hexagonal ZrFe5Si3 [P63/m, no. 176], (10-10) face
functional: r2SCAN meta-GGA
E_vac − E_F: 4.17 eV

CaAg2GeSe4 [P-42m]
functional: r2SCAN meta-GGA
heat of formation: -0.66 eV atom⁻¹

tetragonal FeNi4 [I4/m, no. 87]
functional: r2SCAN meta-GGA
heat of formation: -0.06 eV atom⁻¹

monoclinic ordered AgI1.5Br0.5 [P21/m, no. 11]
functional: HSE06 hybrid DFT
computed bandgap: 1.27 eV

Pr3Co3Ga [Cmcm], double counting: fixed, bands: r2scan, kelvin: 600
functional: r2SCAN+DMFT at 600 K with a fixed double counting, paramagnetic
remark: 4f levels left out; 4f moments left out
DMFT gap in the paramagnetic phase: 0.0 eV
mass enhancement m*/m from DFT+DMFT: 1.31
largest DMFT instantaneous on-site magnetic moment (z component): 1.43 μ_B

α-GeSe, spin-restricted
functional: rev-vdW-DF2
D_calc: 5.36 g/cc
experimental value: GeSe (orthorhombic, Pnma): density 5.6 g/cm³ (298 K)

orthorhombic LaRhGe2 [Cmcm, no. 63]
functional: r2SCAN meta-GGA
bulk modulus B: 107 GPa

tetragonal ZnIn2SnN4 [I-42m, no. 121]
functional: AFQMC on cohesion (against r2SCAN)
AFQMC correction to the cohesive energy: 0.10 eV atom⁻¹

hexagonal Li3Ca2Ni3N3 [P-62m, no. 189]
functional: r2SCAN+DMFT at 600 K
magnetic-ion PDOS normalized to the total DOS at the poorer DMFT gap edge (0 when the gap is absent or determined by a wide band): 0.00 %

orthorhombic LiNi2GaO4 [Cmmm, no. 65]
functional: r2SCAN+U
bulk modulus B: 179 GPa

MnCoAl2 [I4/mmm], (111) surface
functional: r2SCAN meta-GGA
γ_surf: 1.91 J/m²

orthorhombic Rb2SiAs2 [Ibam, no. 72]
functional: r2SCAN+rVV10
bulk modulus B: 24 GPa

tetragonal Ba2IrN2 [I4/mmm, no. 139], (001) face
functional: r2SCAN meta-GGA
γ_surf: 0.60 J/m²

orthorhombic YMoO3 [Pnma, no. 62]
functional: r2SCAN meta-GGA
maximal altermagnetic spin-splitting energy: 0.09 eV
mean altermagnetic spin-splitting energy ⟨ΔE⟩: 0.014 eV
energy of the lowest non-altermagnetic order relative to the lowest altermagnetic order: 11.8 meV per magnetic atom

Ni2P2O7 [C2/m]
functional: r2SCAN+U+rVV10
computed E_g^dir: 4.14 eV

MgSO4 [Pnma]
functional: r2SCAN meta-GGA
net magnetization: 0.00 μ_B/atom

tetragonal Hf2MoSi2 [P4/mbm, no. 127], (201) face
functional: r2SCAN meta-GGA
γ_surf: 2.26 J/m²

ZrTi2H4 [Fd-3m]
functional: r2SCAN meta-GGA
modulus of rigidity: 74 GPa
modulus of elasticity: 188 GPa

tetragonal LaMnRhSi2 [I-4m2, no. 119]
functional: the RPA on a reaction (on r2SCAN's orbitals, with some energies from r2SCAN)
remark: with the correction of another form of a product
energy required to release solid manganese within the random phase approximation: 0.40 eV per Mn atom

Mg2Si5N8 [Cc]
functional: diffusion Monte Carlo on cohesion (with LDA's fixed nodes)
DMC cohesive energy: 5.62 eV atom⁻¹

orthorhombic MgNiSnO4 [Imma, no. 74]
functional: r2SCAN meta-GGA
D_calc: 5.51 g/cc
formation energy ΔE_cp relative to the most competing phases: 18 meV/atom
cohesion energy: 4.97 eV atom⁻¹

orthorhombic Cr3BO6 [Pnma, no. 62]
functional: HSE06 hybrid DFT
computed E_g^dir: 4.26 eV
D_calc: 4.78 g/cc
formation energy ΔE_cp relative to the most competing phases: 12 meV/atom

hexagonal PrRhIn [P-62m, no. 189], (21-31) face
functional: r2SCAN meta-GGA
γ_surf: 1.16 J/m²

cubic Lu3HgN [Pm-3m, no. 221]
functional: HSE06 hybrid DFT
computed bandgap: 0.00 eV

cubic Co2AlSi [Fm-3m, no. 225], pair: Al Si
functional: a learned potential, in random cells that it relaxed and DFT didn't
ordering energy ΔE_ord from a machine-learned interatomic potential, in cells optimised with that potential and not with DFT: 4 meV/atom

MnSn2 [I4/mcm]
functional: r2SCAN meta-GGA
net magnetization: 0.00 μ_B/atom

Li4B2O5 [C2/c]
functional: AFQMC on cohesion (with the RPA's size correction)
auxiliary-field QMC cohesive energy E_coh: 5.42 eV atom⁻¹
correlation share of E_coh: 28 %

Fe2Pt [I41/amd]
functional: r2SCAN meta-GGA
computed bandgap: 0.00 eV

cubic Y3Ga5O12 [Ia-3d, no. 230]
functional: HSE06 hybrid DFT
computed bandgap: 5.35 eV
experimental value: band gap 6.6 eV (garnet, 298 K)

BeCdSn2As4 [I-4]
functional: r2SCAN meta-GGA
high-frequency dielectric constant ε_∞ (r2SCAN): 13.16

TaPd [P4/nmm]
functional: the RPA on the bulk modulus (on r2SCAN's orbitals)
RPA bulk modulus: 233 GPa

monoclinic Cs2TeS4 [C2/m, no. 12], (22-1) face
functional: r2SCAN+rVV10
γ_surf: 0.30 J/m²